According to PBEsol, TaNbNi (P4/nmm) (on the lattice of TaNbPd) has a reflectance R at λ = 589 nm of 59.28 %, a n(589 nm) of 3.340, an extinction coefficient κ (λ = 589 nm) of 3.738, a n(193 nm) of 0.992 and an extinction coefficient κ (λ = 193 nm) of 2.533.

According to rVV10, Mg3CdHf4Pt6 (Pm, No. 6) has a ΔHf of -0.79 eV atom⁻¹.

At the v2-sregTM level, TaPtS4 (P2/m) shows a density of states N(E) averaged over approximately EF ± 0.2 eV of 0.544 states/eV per atom.

According to MACE-MPA-0 (machine-learned potential), CoPd2NiSi4 (Pm, No. 6) has a bulk elastic modulus of 166 GPa.

According to PBEsol, Pt3Ni4Cu (I4/mmm) (at 5 GPa) has a density of states N(E) averaged over approximately EF ± 0.2 eV of 1.565 states/eV per atom, a spin polarization ratio near the Fermi energy of -44.16 %, a largest local magnetic moment (spin contribution) of 0.556 μ_B and an orbital magnetic moment μL of the most magnetic species of 0.022 μ_B.

According to optB88-vdW, Ga2In4AsSb5 (Pmm2, No. 25) (remark: doubtful: it includes the strain energy of another functional's geometry) has a ΔHf of -0.12 eV atom⁻¹.

According to optB88-vdW, Lu2Zn3Si (Fmmm, No. 69) (on the lattice of Sc2Zn3Si) has a density of states N(E) averaged over approximately EF ± 0.4 eV of 0.472 states/eV per atom.

According to PBEsol+U, BaSrLuFeO6 (F-43m) has a magnetic moment of 0.30 μB per atom.

At the r²SCAN level, ordered PbS0.2Te0.8 (R-3m, No. 166) shows an average volume per atom of 33.1 Å3/atom.

According to TASK, Ba3PSb (Pmmn, No. 59) has a median ħω of optical transitions of 4.661 eV.

According to r2SCAN+D3(BJ)-ATM, YbPd2Pt (P4/mmm, No. 123) (+1.6% biaxial strain in the (001) plane, other dimensions held) has a mean Fermi speed of 0.685 10⁵ m/s, a strain energy per atom of 8.605 meV per atom and a direction-averaged in-plane stress σip (positive for tension) of 4.892 GPa.

At the PBEsol+SOC level, Os3Ge (P63/mmc, No. 194) shows a computed Eg of 0.00 eV.

According to PBEsol, Cd2HgS2Se (Imm2, No. 44) has an average volume per atom of 26.1 Å3/atom.

According to rev-vdW-DF2, Mg2Ga2S2Se3 (P-3m1, No. 164) has an average volume per atom of 22.3 Å3/atom.

According to PET-MAD-S 1.6 (machine-learned potential), Cd5HgSSe5 (P3m1, No. 156) (remark: without LO-TO splitting) has a maximum zone-center phonon frequency (no LO-TO splitting) of 266 cm⁻¹.

According to HSE06, Ti2VAu (P4/mmm, No. 123) has a ΔHf of -0.24 eV atom⁻¹.